* hydroxylated (010) β-Ga2O3 (OH coverage: 5.8 nm⁻² terminal, 5.8 nm⁻² bridging), band of the torsion of OH bonded to Ga (mixed with the skeletal bend at Ga bonded to four O; the lower in wavenumber of 2 such; 3 modes per cell), cell area 1.4 nm²: r2SCAN+rVV10 (remark: not checked against measurements; noisy force constants; less sure, as it couples to atoms that were held) IR intensity per cell with the field normal to the surface 3.0 km/mol
* W(110) with adsorbed WOI3: detailed balance with unit sticking on r2SCAN+rVV10//rev-vdW-DF2 (remark: the same calculation in rev-vdW-DF2 missed its lab check on binding energies; some starts fell apart, so it may be short-lived) log10 of the desorption rate constant in s⁻¹ at 200 °C -52.4, log10 of the desorption rate constant in s⁻¹ at 300 °C -39.9, log10 of the desorption rate constant in s⁻¹ at 400 °C -31.2